{"compound": "β-CaB4O7", "method": "HSE06 hybrid DFT", "calculated energy gap [eV]": 8.59}
{"compound": "Rb2LiNbTe4", "space_group": "Fddd, No. 70", "method": "r2SCAN+rVV10", "Vzz(Rb) [×10²¹ V/m²]": -2.30, "asymmetry parameter η of the Rb EFG tensor": 0.99, "Rb NQCC (absolute value) [MHz]": 7.42, "Rb NQR frequency ν_NQR (highest line) [MHz]": 4.28, "Vzz(Li) [×10²¹ V/m²]": -0.061, "asymmetry parameter η of the Li EFG tensor": 0.27}
{"compound": "CsYP4O12", "space_group": "P2_1/c, No. 14", "method": "r2SCAN meta-GGA", "effective mass of holes in the a direction [m_e]": 16}
{"compound": "CaCuV2O7", "space_group": "P2/c, No. 13", "method": "r2SCAN shifted to the HSE06 gap", "n(0)": 1.96, "electronic contribution to the dielectric constant": 3.86, "refractive index at 589 nm": 2.02, "long-wavelength birefringence": 0.208, "optical anisotropy Δn (589 nm)": 0.239, "Abbe number": 25}
{"compound": "NbWO5", "space_group": "C2/c", "method": "r2SCAN+U", "occupation n_4d per Nb atom": 2.5, "occupied Nb 4d band center relative to the valence band maximum [eV]": -4.97, "occupation n_5d per W atom": 3.2, "occupied W 5d band center relative to the valence band maximum [eV]": -4.46, "occupation n_2p per O atom": 4.9, "occupied O 2p band center relative to the valence band maximum [eV]": -3.76}
{"compound": "CeAlSi2", "space_group": "P-3m1, No. 164", "method": "r2SCAN meta-GGA", "Ce 5d PDOS at EF (states/eV/Ce atom)": 0.35, "Ce 4f PDOS at EF (states/eV/Ce atom)": 0.66, "Al 3p PDOS at EF (states/eV/Al atom)": 0.077, "Si 3p PDOS at EF (states/eV/Si atom)": 0.12}
{"compound": "C5H8N4O6", "space_group": "P-1", "method": "r2SCAN+rVV10", "dE_g/dP [meV/GPa]": -55.1, "calculated hydrostatic deformation potential of the gap (dE_g/dlnV) [eV]": 0.93, "calculated slope of the minimum direct gap vs. ln(V/V0) [eV]": 0.81, "K [GPa]": 16.8}
{"compound": "FeWO4", "space_group": "Pbcn", "method": "r2SCAN+U", "Vzz(Fe) [×10²¹ V/m²]": 16.3, "asymmetry parameter η of the Fe EFG tensor": 0.49, "Vzz(W) [×10²¹ V/m²]": -46.9, "asymmetry parameter η of the W EFG tensor": 0.26}